DFT results

TiRu4In (F-43m) was studied in HISS (remark: without LO-TO splitting), where its highest Γ-point phonon frequency equals 311 cm^-1.
BaVSbO6 (P312) was studied in PET-OMAD-S (machine-learned potential) (remark: without LO-TO splitting), where its highest Γ-point phonon frequency equals 670 cm^-1.
Within PBEsol+D3(BJ), Al2PAs (P-4m2) (remark: without LO-TO splitting) is found to have a highest Γ-point phonon frequency of 428 cm^-1.
Within EAM (force field), TiZr3Pt4 (Pmmm) (remark: without LO-TO splitting) is found to have a highest Γ-point phonon frequency of 206 cm^-1.